DFT results

Ge2SeTe in P4/mmm, at 1.5 GPa
functional: LDA
Voigt–Reuss–Hill shear modulus: 49.55 GPa
Young's modulus E in the Hill approximation: 119.7 GPa
elastic tensor component C11: 132.1 GPa
elastic tensor component C12: 69.06 GPa
elastic tensor component C13: 3.56 GPa
elastic tensor component C33: 198.9 GPa

Sr2ZrNbO6 in P4/mmm, at 9 GPa
functional: r²SCAN
mean atomic volume: 13 Å³ per atom

orthorhombic BaO6SnZr2 in Pmm2, #25
functional: MACE-MPA-0 (machine-learned potential)
mean atomic volume: 15 Å³ per atom

SnGeTe2, sheet, +2% biaxial strain in its plane
functional: PET-MAD-S 1.6 (machine-learned potential)
remark: doubtful: it relaxed to a cell whose proportions differ from the given one's by over 8%; without LO-TO splitting
top zone-centre optical mode: 188 1/cm